First-principles data

Within PBEsol, H segregated at the Σ5 (210)[001] symmetric tilt grain boundary in fcc Al (areal solute density 1/0.89 nm⁻²) (remark: the same calculation in r2SCAN missed its lab check) is found to have a segregation energy from an interstitial site in bulk Al (negative if bound) (most stable site) of -0.29 eV.